Simulation summary

Compound & Symmetry & System & Method & Remark & Result \\
\hline
WS2 & - & sheet & HSE06 & - & computed band gap 2.52 eV \\
ordered W$_{0.25}$Mo$_{0.75}$ & Cmmm & uniaxial strain ∥ [010]: -4.5% & r2SCAN & - & volume 15.5 Å³/atom \\
Nb2Si4C3Ge3 & P3m1 & - & PBE+SOC & - & density of states within about 0.4 eV of the Fermi level 0.304 states/eV per atom \\
BaSnZr2O6 & Pmm2 & - & r2SCAN & - & computed smallest direct gap 3.412 eV \\
magnesium zinc tin oxide MgZnSn$_2$O$_6$ & Cm & - & rigid-ion Morse (force field) & without LO-TO splitting & top optical phonon 763 cm-1 \\
lanthanum chromium oxide La$_3$CrO$_6$ & Cmc2$_1$ & - & PBE+U & - & net moment 0.30 μB/atom \\
Ba2VOF6 & Cc & - & PBE+U & - & volume 15.9 Å³/atom \\
ZrNbTa2Si4 & Pmmm & - & PBE & - & density of states within about 0.2 eV of the Fermi level 0.430 states/eV per atom \\
KNaSbNbO$_6$ & F$\bar{4}$3m & (110)-plane biaxial strain: +1.5% & GW (G₀W₀@PBE) & - & computed band gap 3.49 eV \\
TiGeN$_2$O & Cm & - & PBEsol & - & hole mass (harmonic mean over directions) 1.584 m_e \\
InAl$_2$As$_2$Sb & Imm2 & uniaxial strain ∥ [001]: -2% & MACE-MPA-0 (machine-learned potential) & - & energy relative to the unstrained cell 1.486 meV/atom; uniaxial stress, positive in tension -0.850 GPa \\
Ag$_3$Cu$_3$Bi$_2$ intermetallic & Pmm2 & - & AM05 & - & energy of formation 0.19 eV/atom \\